hybrid DFT (HSE06) run on near-interface O vacancy with added NH, for a-Al2O3 on a-InGaZnO4, depth in a-InGaZnO4 = 2.4 Å, relative to interface 1 (remark: one site in one model; this method missed its lab check) finished: A_iso(14N) of the atom with the highest spin population, q = +1 = 34.6 MHz